| Crystal | Symmetry | Case | Theory | Remark | Result |
|---|---|---|---|---|---|
| ordered HgS₀.₆Se₀.₄ | R3m, rhombohedral | - | AM05 | doubtful: it includes the strain energy of another functional's geometry | heat of formation -0.16 eV atom⁻¹ |
| CoFePdNi₅ | P4/mmm, tetragonal | - | AM05 | - | electronic density of states near the Fermi level (within about 0.2 eV) 1.331 states/eV per atom; spin polarization near the Fermi level -77.83 %; largest atomic spin magnetic moment 2.925 μB |
| CSi₃ | C2, monoclinic | - | GFN1-xTB (tight binding) | - | atomic volume 16.2 A^3/atom |
| MnBr2 | - | sheet, +1.5% biaxial strain in its plane | DFT-PBE | without LO-TO splitting | highest-frequency Γ mode without LO–TO splitting 211 cm-1 |